hexagonal CuRuNb (P6_3/mmc) was studied in vdW-DF-cx, where its density of states within about 0.2 eV of the Fermi energy equals 0.719 states/eV per atom. cubic Zn2TaMg (Fm-3m) was studied in TPSS, where its density of states within about 0.2 eV of the Fermi energy equals 0.893 states/eV per atom and its mean magnitude of the group velocity on the Fermi surface equals 3.202 10⁵ m/s. BSi2Bi (I-42d) was studied in M11-L, where its density of states within about 0.2 eV of the Fermi energy equals 0.064 states/eV per atom. Within PBEsol+SOC, rhombohedral MoNiO3 (R-3) (+2% biaxial strain in the (0001) plane) is found to have a density of states within about 0.2 eV of the Fermi energy of 0.457 states/eV per atom, a largest local magnetic moment (spin contribution) of 1.093 μB and a magnitude of the largest atomic orbital magnetic moment of 0.110 μB. tetragonal GaW4Ge (P4/mmm) was studied in rSCAN, where its density of states within about 0.2 eV of the Fermi energy equals 0.743 states/eV per atom. Within LDA, cubic SnOs2Ti (Fm-3m) is found to have a density of states within about 0.2 eV of the Fermi energy of 0.069 states/eV per atom, a G_VRH of 126.1 GPa, an aggregate Young's modulus Y (VRH) of 327.7 GPa, an elastic constant C11 of 431.7 GPa, an elastic constant C12 of 191.9 GPa and an elastic constant C44 of 130.5 GPa. Within HISS, Mg4IrCu (I422) (at 7.5 GPa) is found to have a density of states within about 0.2 eV of the Fermi energy of 0.119 states/eV per atom. orthorhombic TlTeS (Cmcm) (at 4.5 GPa) was studied in r²SCAN (remark: doubtful), where its density of states within about 0.2 eV of the Fermi energy equals 0.357 states/eV per atom. Zr4AlSiN2 (P-6m2) was studied in LDA, where its density of states within about 0.2 eV of the Fermi energy equals 0.401 states/eV per atom. orthorhombic Co2Mn2YLaSb4 (C222) was studied in PBEsol+SOC, where its density of states within about 0.2 eV of the Fermi energy equals 0.999 states/eV per atom, its largest local magnetic moment (spin contribution) equals 2.910 μB and its magnitude of the largest atomic orbital magnetic moment equals 0.057 μB. Within r²SCAN, Ta4CoSi (I422) (-1.6% uniaxial strain along [110]) is found to have a density of states within about 0.2 eV of the Fermi energy of 0.832 states/eV per atom, an energy difference ΔE with respect to the unstrained lattice of 3.972 meV/atom and a uniaxial stress (+ tensile, − compressive) of -5.227 GPa. Within r²SCAN, tetragonal Ni6SiSb (P4/mmm) is found to have a density of states within about 0.2 eV of the Fermi energy of 0.533 states/eV per atom. Within HISS+SOC, Sc4SbS4 (I4/m) is found to have a density of states within about 0.2 eV of the Fermi energy of 0.243 states/eV per atom. Within SCAN, hexagonal W3V2N5 (P-6m2) is found to have a density of states within about 0.2 eV of the Fermi energy of 0.416 states/eV per atom. Within HISS+SOC, tetragonal AgAuScY (P4mm) is found to have a density of states within about 0.2 eV of the Fermi energy of 0.542 states/eV per atom and a mean magnitude of the group velocity on the Fermi surface of 5.629 10⁵ m/s. trigonal V2ZrTa2N5 (P3m1) (on the lattice of Ta2NbV2N5) was studied in HSE06, where its density of states within about 0.2 eV of the Fermi energy equals 0.158 states/eV per atom. tetragonal AuPtAg2Ba (I4mm) was studied in optB88-vdW, where its density of states within about 0.2 eV of the Fermi energy equals 0.344 states/eV per atom. hexagonal AuBaGe (P-6m2) was studied in SCAN, where its density of states within about 0.2 eV of the Fermi energy equals 0.808 states/eV per atom and its mean magnitude of the group velocity on the Fermi surface equals 3.717 10⁵ m/s. hexagonal GaV2C (P6_3/mmc) (+3% biaxial strain in the (0001) plane, other dimensions held) was studied in r²SCAN, where its density of states within about 0.2 eV of the Fermi energy equals 0.589 states/eV per atom, its energy difference ΔE with respect to the unstrained lattice equals 26.45 meV/atom and its avg. in-plane stress (+ = tension) equals 11.31 GPa. Within vdW-DF2, tetragonal WTiSi (I4mm) is found to have a density of states within about 0.2 eV of the Fermi energy of 0.513 states/eV per atom and a mean magnitude of the group velocity on the Fermi surface of 3.288 10⁵ m/s. delta-Al3Ni2 was studied in HSE06, where its density of states within about 0.2 eV of the Fermi energy equals 0.212 states/eV per atom. Within LDA, tetragonal LiTi2 (I4/mmm) is found to have a density of states within about 0.2 eV of the Fermi energy of 0.791 states/eV per atom and a mean magnitude of the group velocity on the Fermi surface of 2.953 10⁵ m/s. trigonal Cd2Au2YMg (P-3m1) (+1.5% biaxial strain in the (0001) plane) was studied in r²SCAN, where its density of states within about 0.2 eV of the Fermi energy equals 0.455 states/eV per atom, its energy difference ΔE with respect to the unstrained lattice equals 5.691 meV/atom and its avg. in-plane stress (+ = tension) equals 2.823 GPa. Pd8Te (I4/mmm) (+2% uniaxial strain along [001]) was studied in optB88-vdW, where its density of states within about 0.2 eV of the Fermi energy equals 1.042 states/eV per atom.